First-principles data

At the BEEF-vdW level, YAuSTe [R-3m, rhombohedral] shows a V/N of 26.3 Å³ per atom.

At the HSE06+D3(BJ) level, Sn3Pt2S8Se2 [P3m1, trigonal] (remark: without LO-TO splitting) shows a top zone-centre optical mode of 378 1/cm.

At the r2SCAN level, Ni6In2N [Fm-3m, cubic] shows an a of 7.531 Å, a density ρ of 9.265 g/cm^3 and a mean nearest-neighbour distance of 2.063 Å.

According to r2SCAN, ScAgSSe [R-3m, rhombohedral] has a density ρ of 5.193 g/cm^3, a mean nearest-neighbour distance of 2.648 Å, an a of 4.220 Å, a lattice parameter c of 32.83 Å and an average of the 7 shortest interatomic distances from the Sc site of 2.755 Å.